vdW-DF3-opt2 predicts that PbHfN₂ (space group P3̄m1) has a density of 10.73 g/cm³ and an energy above competing phases of 251 meV/atom.
r2SCAN+U predicts that Ti₄W₆O₂₅ (space group Cmc2₁) has a density of 4.73 g/cm³ and an energy above competing phases of 63 meV/atom.
r²SCAN predicts that Ca₂La₄CoGe₅ (space group P2₁/m) has a density of 5.62 g/cm³, an energy above competing phases of 142 meV/atom, a cohesive energy of 4.37 eV/atom and a states at Fermi level of 0.55 per eV per atom.
r²SCAN gives Y₁₅Zr₂₂N₄₀ (space group R3̄m) a density of 6.21 g/cm³, a cohesive energy of 6.81 eV/atom and a states at Fermi level of 0.137 per eV per atom.